First-principles data

crystal & space group & functional & remark & S$_{F}$, summed over both spins [Å⁻²] & Fermi velocity averaged over the Fermi surface [×10⁵ m/s] & electronic density of states at the Fermi energy, N(E$_{F}$) [states/(eV atom)] \\
\hline
ScCu2Si2 & I4/mmm & HSE & not checked against measurements & 16.6 & 9.26 & 0.168 \\